[SCAN+rVV10] rhombohedral IrRh2In4 in R-3m, No. 166 (remark: doubtful: it includes the strain energy of another functional's geometry): formation energy = -0.3 eV per atom
[PET-OMat-S (machine-learned potential)] Ta3VFe4P4 in Pm: formation energy = -0.8 eV per atom